Simulation summary

[r2SCAN+rVV10] TaSF3 in No. 71: calculated minimum direct band gap = 0.59 eV
[r2SCAN+rVV10] Ga4GeS4 in No. 9: formation energy from the elements = -0.66 eV/atom